cubic SrAu4Bi in F-43m
functional: r²SCAN
plasma frequency: 3.78 eV
rms Fermi velocity: 6.07 ×10⁵ m/s
resistivity times mean free path: 21.6 ×10⁻¹⁶ Ω m²

monoclinic Sr2FeTaO6 in P21/c
functional: r2SCAN+U
electron density of states mass: 7.0 m_e
effective density of conduction states at 300 K: 4.6e+20 per cm³
distance to the next conduction band of its spin: 0.00 eV
hole mass: 1.6 m_e
hole density of states mass: 1.9 m_e
effective density of valence states at 300 K: 6.5e+19 per cm³

monoclinic Y5SiTe5 in C2/m
functional: r2SCAN+rVV10
band centre from the Fermi level (filled shells, Te 5p): -3.52 eV

tetragonal LaYMn4Si4 in P4/mmm
functional: r²SCAN
nearest neighbours (Si–Si): 2.39 Å
nearest neighbours (Mn–Si): 2.46 Å
nearest neighbours (Y–Si): 3.13 Å
nearest neighbours (La–Si): 3.16 Å

orthorhombic Au2GeBi in Pmmn
functional: r²SCAN
colour CIELAB (L*): 87
colour CIELAB (a*): -1
colour CIELAB (b*): 6
colour CIELAB (C*): 6

tetragonal VNi15Ge4 in P4/mmm
functional: r²SCAN
states at the Fermi level per eV per atom of its element (V 3d): 0.51
states at the Fermi level per eV per atom of its element (Ni 3d): 0.27
states at the Fermi level per eV per atom of its element (Ge 4s): 0.002
states at the Fermi level per eV per atom of its element (Ge 4p): 0.14

La3Au4Ga4 in Immm
functional: r²SCAN
interband ε2 (3 eV): 8.5
interband ε2 (5 eV): 8.3

orthorhombic LaMgGa in Pnma
functional: r²SCAN
colour CIELAB (L*): 83
colour CIELAB (a*): -2
colour CIELAB (b*): -2
colour CIELAB (C*): 2

Y4RuIn in F-43m
functional: r²SCAN
states at the Fermi level per eV per atom of its element (Y 4d): 0.74
states at the Fermi level per eV per atom of its element (Ru 4d): 0.41
states at the Fermi level per eV per atom of its element (In 5s): 0.010
states at the Fermi level per eV per atom of its element (In 5p): 0.41

trigonal Ti4In2BN in P-3m1
functional: r²SCAN
unscreened plasma energy of free electrons: 3.18 eV
least unscreened plasma energy over polarisations: 2.12 eV
lowest plasmon: 13.92 eV
sunlight absorbed by an opaque piece: 46 %
daylight through a 10 nm film: 24 %
width of hyperbolic range: 0.00 eV

orthorhombic ScZr2TiCo2 in Ibam
functional: r²SCAN
mean interband ε2 from 800 to 2500 nm: 23

Gd7RuI12 in R-3
functional: r2SCAN+rVV10
field gradient Vzz (Ru): -12.8 ×10²¹ V/m²
field gradient's asymmetry (Ru): 0.01
quadrupole coupling size (Ru): 142 MHz
highest NQR line (Ru): 42.7 MHz